Simulation summary

With WC, we obtain for Ti3Ru2Cu [P-3m1] (remark: doubtful: it includes the strain energy of another functional's geometry) a formation energy from the elements of -0.5 eV/atom.

With AM05, we obtain for rhombohedral ordered Sn$_{0.1}$Ge$_{0.3}$Si$_{0.6}$ [R3m, No. 160] (remark: doubtful: it includes the strain energy of another functional's geometry) a formation energy from the elements of 0.1 eV/atom.

Calculations on Rb2LiNiF6 [Fm-3m] (spins ferromagnetic) with r2SCAN (remark: doubtful: it includes the strain energy of another functional's geometry) yield a formation energy from the elements of -2.7 eV/atom.

Calculations on trigonal VPt$_{2}$Se$_{5}$Te [P3m1, No. 156] with PBEsol (remark: doubtful: it includes the strain energy of another functional's geometry) yield a formation energy from the elements of -0.4 eV/atom.